DFT results

Formula; Symmetry; Theory; abs. cross section per particle volume (small sphere in water, 400–700 nm) [μm²/μm³]; abs. cross section per particle volume (small sphere in water, 700–1350 nm) [μm²/μm³]
Mo2W4Ta3; P-3m1; r²SCAN; 11; 4.1
GaCdEr; P-62m; r²SCAN; 11; 3.7
InNb6S8; P-3; r²SCAN; 13; 3.7
Ir4RhNb; Cmmm; r²SCAN; 7.6; 2.8
SrLa5Al3; P63/mcm; r²SCAN; 19; 4.5
Pd6Ba5Ge6; Im-3m; r²SCAN; 15; 10
IrSi2; Cmce; r²SCAN; 17; 8.0
Ag5Mg; P-62m; r²SCAN; 22; 1.4
InAgPdNi; F-43m; r²SCAN; 24; 6.5
Sn2Ni2Ba; C2/m; r²SCAN; 24; 7.0
ReZnSr2O6; I4/m; r²SCAN; 1.2; 0.20
Ga5Zn2; C2/c; r²SCAN; 4.6; 1.3
SnZrLi2Se4; P2/m; r²SCAN; 9.1; 1.8
InIr4La2Si3; P-4m2; r²SCAN; 15; 5.5
Cu2NiP; R3m; r²SCAN; 20; 4.7
Co5B2P; I4/mcm; r²SCAN; 16; 4.7
BiAg2AsTe4; P2/m; r²SCAN+rVV10; 5.7; 0.98
YMg8Zn4; I4/mmm; r²SCAN; 9.2; 2.8
TaTi3C2N2; R-3m; r²SCAN; 25; 7.4
Sr2MgIn; Fm-3m; r²SCAN; 28; 7.8
RhVTi2; P4/mmm; r²SCAN; 12; 4.0
Zr2Au4Zn3; C2/m; r²SCAN; 15; 5.3
HfTi2AuC; P4/mmm; r²SCAN; 13; 4.2
Y2CeN3; P-3m1; r²SCAN; 9.7; 11